Computed values

Within DFT (LDA), Heusler ZrNi$_{2}$Al is found to have a mean density of states in a window of roughly ±0.2 eV centred on E$_{F}$ of 0.780 states/eV per atom and an average band velocity magnitude at E$_{F}$ of 3.573 10⁵ m/s.
Within DFT (r2SCAN), IrCu intermetallic (space group No. 187) is found to have a mean density of states in a window of roughly ±0.2 eV centred on E$_{F}$ of 1.158 states/eV per atom, an average band velocity magnitude at E$_{F}$ of 3.092 10⁵ m/s, a Hill shear modulus of 90.88 GPa, an aggregate Young's modulus Y (VRH) of 244.0 GPa, an elastic stiffness c11 of 451.3 GPa and an elastic stiffness c12 of 222.0 GPa.